## NaBBr4 (I41/a)
r²SCAN+rVV10 results
remark: without LO-TO splitting
maximum zone-center phonon frequency (no LO-TO splitting): 608 cm⁻¹

## Bi4Cd2O7I2 (P21)
r²SCAN+D4 results
remark: without LO-TO splitting
maximum zone-center phonon frequency (no LO-TO splitting): 549 cm⁻¹

## CaPbPoTe (P4/mmm)
r²SCAN+rVV10 results
remark: without LO-TO splitting
maximum zone-center phonon frequency (no LO-TO splitting): 160 cm⁻¹

## CaCd2Sb2 (P-3m1)
r²SCAN+rVV10 results
remark: without LO-TO splitting
maximum zone-center phonon frequency (no LO-TO splitting): 171 cm⁻¹

## AgBi(IO₃)₄ (No. 9)
r²SCAN+rVV10 results
remark: without LO-TO splitting
maximum zone-center phonon frequency (no LO-TO splitting): 811 cm⁻¹

## wolframite-type ScTaO₄ (No. 13)
r²SCAN+rVV10 results
remark: without LO-TO splitting
maximum zone-center phonon frequency (no LO-TO splitting): 837 cm⁻¹

## CdCN₂ (No. 166)
r²SCAN+rVV10 results
remark: without LO-TO splitting
maximum zone-center phonon frequency (no LO-TO splitting): 2045 cm⁻¹

## ZnHfF6 (R-3)
DFT-r2SCAN results
remark: without LO-TO splitting
maximum zone-center phonon frequency (no LO-TO splitting): 651 cm⁻¹